Simulation summary

ordered In₀.₅Ga₀.₅S (space group R3m, no. 160) by r2SCAN+D4 => atomic volume 24.0 Å³/atom
half-Heusler NbCoGe by r²SCAN => mean clamped-ion dielectric constant 20.46, direction-averaged n(0) 4.523, birefringence (ne − no) 0.000
Ti2Nb2SeS (space group Imma) by optB88-vdW => computed band gap 0.00 eV
Ba₃Zr₂PbO₉ (space group P-3m1, no. 164) by HSE => computed band gap 4.57 eV
SrPbS₂O₈ (space group P-3m1, no. 164) by PBEsol+D3(BJ) => computed band gap 4.03 eV
Mo2SSeTe2 (space group P3m1) by LDA => atomic volume 20.9 Å³/atom
BeZn4STe4 (space group I-4) by r2SCAN+D3(BJ) => heat of formation -0.60 eV/atom
Lu₂NBi (space group P4/nmm, no. 129), at the lattice parameters of La₂NBi by HSE => computed band gap 0.00 eV
TaZr3CN3 (space group Pmm2) by vdW-DF (remark: doubtful: the k-mesh, or the interpolation on it, may be too coarse) => near-Fermi-level density of states (DOS, window half-width ≈ 0.2 eV) 0.347 states/eV per atom
CuAl2-type In₂Cu, +3% [001]/[100] shear strain by HISS => computed band gap 0.00 eV
La₂AsTe (space group P4/mmm, no. 123) by GGA-PBEsol => lowest zone-centre optic mode frequency (negative when imaginary) 62.67 1/cm
Sr2Zn2GeSn (space group P-6m2) by GGA-PBEsol (remark: doubtful) => electrical resistivity at 300 K 110.2 μΩ-cm